tetragonal Ca$_2$LaNbO$_6$ in No. 87 by DFT-HSE06 -> density 4.698 g/cm³, mean distance to the nearest neighbour 2.115 Å, lattice constant a 5.833 Å, lattice constant c 8.475 Å, mean distance from the Ca site to its 8 nearest neighbours 2.720 Å
NiAs-type IrSn, at 6 GPa by DFT-PBEsol (remark: without LO-TO splitting) -> highest zone-center phonon frequency 190 cm⁻¹
trigonal GaAlP$_2$ in No. 156, +3.6% shear strain between [1-100] and [0001] by DFT-r2SCAN -> mean distance to the nearest neighbour 2.356 Å, shortest distance from P to its first shell of neighbours 2.351 Å, longest distance from P to its first shell of neighbours 2.378 Å
AgCuAl2S4 in I-42m by PET-OMAD-S (machine-learned potential) -> formation energy -0.77 eV per atom